DFT results

* O/Al(100) at a coverage of 6.3 atoms/nm², recoil ejection of O from the surface, PKA: outermost O with 3 O–Al bonds to the surface, E_PKA = 11.14 eV, direction: outward normal, cell: 1.27 nm², temperature: 0 K, one trajectory: r2SCAN molecular dynamics atomic-sphere magnetic moment of the O at t = 53.33 fs 1.24 μB, atomic-sphere magnetic moment of the O at t = 66.39 fs 1.30 μB